| crystal | system | method | remark | passivation reaction energy (negative = exothermic) with N2 and H2 molecules as reservoirs, EF at mid-gap of Si0.5Ge0.5 [eV] | energy of passivation by NH3 with release of 1/2 H2 (exothermic if negative), Fermi level at mid-gap of Si0.5Ge0.5 [eV] |
|---|---|---|---|---|---|
| Si dangling bond (backed by one Ge, one O and one Si) with added NH2 near the interface of HfO2/SiO2 on Si0.5Ge0.5(001) strained to Si | 0.6 Å into the Si0.5Ge0.5 from interface 1, its upper (001) face against SiO2 | HISS | one site in one model; the site was built around H, so may be tight; a lower structure may be missing; not checked against measurements | -2.63 | -1.41 |